DFT results

## SrRu2Ga2 (space group I4/mmm)
DFT-LDA results
volume: 18.1 Å³/atom